Simulation summary

ScInO3 (R-3) was studied in r2SCAN, where its formation energy equals -2.82 eV per atom. As2Se2O7 (Imm2) was studied in HSE06+D3, where its formation energy equals -0.87 eV per atom. Within r2SCAN, TiNb4MoAlSn (Pmm2) is found to have a formation energy of -0.22 eV per atom. Within r2SCAN, Hf5ZrN4 (C2/m) is found to have a ratio of the second-greatest to the greatest of the three principal plasma energies of 0.85, a share of sunlight that a flat surface absorbs of 43 %, a transmittance of daylight through a film 200 nm thick of 0.00 %, a plasmonic quality −ε1/ε2 at 555 nm of 0.12, a reflectance at 555 nm of 54 % and a contrast of the reflectance between polarisations at 555 nm of 4 points.